Formula, Theory, Remark, "Desorption rate constant at 200 °C, log10(k/s⁻¹)", "Desorption rate constant at 300 °C, log10(k/s⁻¹)", "Desorption rate constant at 400 °C, log10(k/s⁻¹)"
SiH2Cl2 on the (111) surface of molybdenum, detailed balance with unit sticking on optB88-vdW//rev-vdW-DF2, "the same calculation in rev-vdW-DF2 missed its lab check on binding energies; some starts fell apart, so it may be short-lived", -4.3, -0.7, 1.8
"SiCl3OCH(CH3)2–TiSi2(131) adsorption system (Strukturbericht C54 substrate, Si/Ti termination, Miller indices in the a < b < c setting)", detailed balance with unit sticking on r2SCAN+rVV10//rev-vdW-DF2, the same calculation in rev-vdW-DF2 missed its lab check on binding energies, 5.1, 7.3, 8.8
Zn(C2H5)2 on the (111) surface of iridium, detailed balance with unit sticking on r2SCAN+rVV10//rev-vdW-DF2, "the same calculation in rev-vdW-DF2 missed its lab check on binding energies; some starts fell apart, so it may be short-lived", -8.1, -3.5, -0.3
Si3H8 adsorbed on Si-terminated HfSi(210) (axes b < c < a), detailed balance with unit sticking on optB88-vdW//rev-vdW-DF2, the same calculation in rev-vdW-DF2 missed its lab check on binding energies; an adsorbate has partly split, -4.4, -0.2, 2.7
SiCl4 on the (110) surface of tungsten, detailed balance with unit sticking on optB88-vdW//rev-vdW-DF2, the same calculation in rev-vdW-DF2 missed its lab check on binding energies, 9.8, 10.8, 11.4
CH3CHO adsorbed on Si-terminated CoSi2(111), detailed balance with unit sticking on optB88-vdW//rev-vdW-DF2, the same calculation in rev-vdW-DF2 missed its lab check on binding energies, 7.4, 9.2, 10.5
CH3CH2NHCH3 on the (0001) surface of ruthenium, detailed balance with unit sticking on optB88-vdW//rev-vdW-DF2, the same calculation in rev-vdW-DF2 missed its lab check on binding energies, 2.5, 5.1, 6.9
HCl on Al-terminated RuAl(100), detailed balance with unit sticking on r2SCAN+rVV10//rev-vdW-DF2, the same calculation in rev-vdW-DF2 missed its lab check on binding energies, 11.2, 11.6, 12.0